{"formula": "an O vacancy with added 2 F near the interface of SiO2 on 4H-SiC(11-20)", "case": "0.6 Å into the amorphous SiO2 from interface 1", "xc": "DFT-r2SCAN", "remark": "one site in one model; not checked against measurements", "binding energy (positive if bound) relative to 2 free F atoms (charge 0 before and after) [eV]": 9.45, "binding energy (positive if bound) relative to 2 free F atoms (Fermi level at the VBM of 4H-SiC) [eV]": 9.45, "binding energy (positive if bound) relative to 2 free F atoms (Fermi level at mid-gap of 4H-SiC) [eV]": 9.45, "binding energy (positive if bound) relative to 2 free F atoms (Fermi level at the CBM of 4H-SiC) [eV]": 9.45}
{"formula": "Mo(110)-(2×1) with 0.5 ML of O in threefold hollow sites", "case": "O atom (in C12H27HfO3; bonded to C and Hf; one of 3 alike) of reacted Hf(OtBu)4 (split into C12H27HfO3 (on O) and C4H9O (on Mo)), adsorption density 0.55 nm⁻²", "xc": "RPBE ΔSCF on r2SCAN+rVV10 geometries", "remark": "not checked against measurements; other products may be lower", "core-level O 1s binding-energy shift (relative to O bonded to C and Hf in gaseous Hf(OtBu)4, after adding the adsorbate-free surface's work function) [eV]": -0.33}
{"formula": "pristine TiN(100)", "case": "C atom (bonded to 2 H and 2 C) of intact adsorbed Si(nPr)(OMe)3, adsorption density 0.56 nm⁻²", "xc": "r2SCAN ΔSCF on r2SCAN+rVV10 geometries", "remark": "its lab check passed, but had no case like this; the hole is probably overscreened in this small cell", "core-level C 1s binding energy (from the Fermi level, calibrated to one measured line) [eV]": 286.15}
{"formula": "gallium mononitride (GaN)", "case": "nearest-neighbor Li_Ga–Si_Ga pair, charge 0, spin 1/2, about Cs symmetry, nucleus: Ga with 4 N at 1.93 to 1.95 Å, 1.94 Å from the atom with the most spin", "xc": "DFT-HSE06", "remark": "the isotropic part lacks core polarization", "isotropic ⁶⁹Ga hyperfine coupling a [MHz]": -95.3, "axial ⁶⁹Ga hyperfine coupling b (A∥ = a + 2b) [MHz]": -0.83}
{"formula": "cobalt disilicide (CoSi2)", "sg": "No. 225", "case": "tin atoms randomly occupying silicon lattice sites, Si-site fraction 9%, overall site fraction 5.8/100, no phonons, direction-averaged", "xc": "r2SCAN + Kubo-Greenwood on PBEsol geometries", "remark": "the extrapolation to zero broadening is over 20% unsure", "residual resistivity [μΩ cm]": 8.5, "residual resistivity per defect concentration [μΩ cm per % of sites]": 1.5}
{"formula": "S-doped In2O3 (Ia-3, 4.17% of O sites substituted, 1.9×10²¹ cm⁻³)", "case": "non-SOC calculation, ordered array of neutral impurities, host at its undoped r2SCAN lattice constants", "xc": "HSE06 on r2SCAN geometries", "remark": "not checked against measurements", "calculated mean energy of the S p level in the gap (above the valence band edge) [eV]": 0.48, "calculated bottom of the S p level in the gap (above the valence band edge) [eV]": 0.46, "calculated top of the S p level in the gap (above the valence band edge) [eV]": 0.50, "filling of the S p level in the gap [%]": 100, "share on S of the S p level in the gap [%]": 30}
{"formula": "hexagonal La2O3", "sg": "P-3m1", "case": "F on O's site next to Sr on La's site, charge +1, spin 1/2, on the O site with 6 La at a mean 2.73 Å, about C1 symmetry, nucleus: O with 4 La at 2.36 to 2.52 Å, 2.98 Å from the atom with the most spin", "xc": "DFT-HSE06", "remark": "a lower, rearranged state exists", "isotropic ¹⁷O hyperfine coupling a [MHz]": -6.06, "axial ¹⁷O hyperfine coupling b (A∥ = a + 2b) [MHz]": -8.58, "quadrupole coupling eQVzz/h of ¹⁷O [MHz]": -1.44, "field-gradient asymmetry η": 0.36, "net spin on the atom (in its Voronoi cell) [electrons]": 0.048, "net s spin on the atom (in its PAW sphere) [electrons]": 0.001}
{"formula": "zinc-blende GaP", "sg": "F-43m", "case": "Ga on P's site, charge 0, spin 1, about C3v symmetry, nucleus: Ga with 4 Ga at 2.35 to 2.50 Å, part of the defect and with the most spin", "xc": "r2SCAN on HSE06 geometries", "remark": "the ground state is unsure", "net spin on the atom (in its Voronoi cell) [electrons]": 0.514}
{"formula": "reaction intermediate of MoO2I2 + BCl3 → MoO2ClI + BCl2I (ligand exchange, gas phase)", "case": "singlet state, after bond formation but before bond cleavage", "xc": "ωB97M-V//ωB97X-D3(BJ)", "remark": "not checked against measurements", "enthalpy at 298 K relative to the separated reactants [kJ/mol]": 43.1}
{"formula": "one tungsten atom incorporated on the silicon sublattice of Ti5Si3 at 5.1 Å below the Si/Ti-terminated (0001) face", "xc": "rev-vdW-DF2", "remark": "run without spin, though it may be magnetic", "height of W above the clean surface's top atoms [Å]": -5.09, "displacement of W from the lattice site [Å]": 0.20, "distance from W to the nearest Ti [Å]": 2.59, "distance from W to the nearest Si [Å]": 2.77, "Bader charge of W [e]": -1.51, "largest displacement of a host atom [Å]": 0.17}
{"formula": "first transition state in the aqueous cleavage of the Si-O bond of Si(CF3)(OH)2-OSiH3 (a cluster model of a low-k film or a silane's monolayer) by HF with H3O⁺", "case": "3 further explicit waters, etchant at 1 mol/L, its parts already together, associative path; at this point: Si-F forms and H transfer", "xc": "ωB97M-V/SMD//B3LYP-D4", "Si-O Wiberg bond order (bond to the leaving group)": 0.76, "intrinsic atomic orbital charge on the central Si [e]": 1.77, "intrinsic atomic orbital charge on the leaving O [e]": -1.00, "Si-F Wiberg bond order (forming bond)": 0.17}
{"formula": "the reaction H2O2* → OOH* + H* on Rh(111) precovered with 1.9 (MeCp) per nm²", "case": "1.57 nm² cell", "xc": "harmonic transition-state theory on optB88-vdW//rev-vdW-DF2", "remark": "the same calculation in rev-vdW-DF2 missed its lab check on clean surfaces' barriers", "log10 of the forward rate constant in s⁻¹ (200 °C)": 9.1, "log10 of the forward rate constant in s⁻¹ (300 °C)": 9.8, "log10 of the forward rate constant in s⁻¹ (400 °C)": 10.2}